the reaction cyclo[CCH2CH2CHCHCH2CH2CH]* → cyclo[CCCH2CH2CHCHCH2CH2]* + H* on Ru(0001); rev-vdW-DF2; TS C···H distance (bond cleavage) 1.49 Å; magnitude of the imaginary frequency at the transition state in the rigid-slab approximation 750 cm⁻¹; transition-state net Bader charge of the adsorbate -0.70 e; ZPVE correction to the forward barrier height -0.09 eV
CH₃N(CH₂)CH₃* dissociation to CH₃N(CH)CH₃* + H* at the (110) surface of tungsten; rev-vdW-DF2; TS C···H distance (bond cleavage) 1.62 Å; magnitude of the imaginary frequency at the transition state in the rigid-slab approximation 974 cm⁻¹; transition-state net Bader charge of the adsorbate -0.73 e; ZPVE correction to the forward barrier height -0.16 eV
the reaction CH2* → CH* + H* on Mo(111); rev-vdW-DF2; TS C···H distance (bond cleavage) 1.43 Å; magnitude of the imaginary frequency at the transition state in the rigid-slab approximation 815 cm⁻¹; transition-state net Bader charge of the adsorbate -1.07 e; ZPVE correction to the forward barrier height -0.13 eV
the reaction acac* → CH3C(O)CC(CH3)O* + H* on Ir(211), acac: acetylacetonate; rev-vdW-DF2; TS C···H distance (bond cleavage) 1.49 Å; magnitude of the imaginary frequency at the transition state in the rigid-slab approximation 725 cm⁻¹; transition-state net Bader charge of the adsorbate -0.49 e; ZPVE correction to the forward barrier height -0.11 eV
the reaction CHCHCHCO* → CCHCHCO* + H* on Rh(111); rev-vdW-DF2; TS C···H distance (bond cleavage) 1.56 Å; magnitude of the imaginary frequency at the transition state in the rigid-slab approximation 770 cm⁻¹; transition-state net Bader charge of the adsorbate -0.64 e; ZPVE correction to the forward barrier height -0.11 eV